First-principles data

formula	symmetry	theory	maximum long-time d-shell magnetic moment in the paramagnetic phase [μ_B]	largest unscreened (instantaneous) d-shell local moment [μ_B]	mass enhancement m*/m
La<sub>2</sub>NiN<sub>2</sub> (lanthanum nickel nitride)	I4/mmm, tetragonal	PBEsol+DMFT	0.015	0.870	1.094